[TM] SrPtIn [No. 62] (remark: doubtful: it includes the strain energy of another functional's geometry): E_form = -0.69 eV per atom
[r²SCAN] SrPd2ZnGa [No. 119], O(i)×, 25-atom supercell, elemental reference states: defect formation energy = -2.59 eV
[r²SCAN] GeSi5 [R32], (10-11) surface, 11.1 Å film, hydrogen-capped: electron affinity χ = 3.38 eV
[HSE06] In3Ga2AlSb6 [P2], neutral O interstitial, 24-atom cell, from the pure elements (remark: doubtful: it includes the strain energy of another functional's geometry): defect formation energy = -1.98 eV
[HSE12s] (11-20) CdGaSbTe surface [No. 160], slab thickness = 4.4 Å: electron affinity χ = 3.40 eV
[RPA@r²SCAN] RuBC [No. 38] (remark: doubtful: it includes the strain energy of another functional's geometry): ΔE_mix vs. Pmmn RuB2 and Pmmn RuC2 = 42.08 meV per atom
[r²SCAN+SOC] (001) BaMg2Au surface [No. 63], slab thickness = 16.8 Å: density of states N(E) averaged over approximately EF ± 0.2 eV = 0.529 states/eV per atom
[r²SCAN] Mg4Pd2Sn5 [No. 10], Va(Sn)× (site 2 of 3), 33-atom supercell, elemental reference states (remark: doubtful): defect formation energy = 0.46 eV
[r²SCAN+D3(BJ)-ATM] Y3VO6 [No. 148], N(O) (site 2 of 2), 1/24 substitution: M_tot per cell = 7 μ_B, max. atomic spin moment ms = 1.671 μ_B
[r²SCAN] Ag4Cu [No. 139], Au(Ag) (next to 8 Ag and 4 Cu), 1/20 substitution: unit-cell parameter a = 2.867 Å, c-axis lattice parameter = 19.61 Å, average distance from the impurity site to the 12 nearest atoms = 2.822 Å, lattice volume change on a per-atom basis = 0.060 %
[HSE06] (110) TaW4Mo5 surface [No. 123], slab thickness = 8.9 Å (remark: doubtful: it includes the strain energy of another functional's geometry): γ_surf = 3.45 J/m²
[r²SCAN+D4] In3AlN3P [No. 156], C(N) (next to 1 Al), 1/12 substitution: density of states N(E) averaged over approximately EF ± 0.4 eV = 0.068 states/eV per atom